Computed values

Calculations on the model's only N atom bonded to two Si in the amorphous Si3N4 in a stack of Si3N4 on Si(111) with PBEsol on HSE06 geometries (remark: atoms' shifts narrowly missed their lab check; one small model of the interface) yield an initial-state N 1s chemical shift referenced to the mean peak position inside the amorphous Si3N4 layer of -1.80 eV.